First-principles data

At the linear response in r²SCAN level, 413 MAX phase Ti4AlN3 shows a λep (r2SCAN) of 0.12.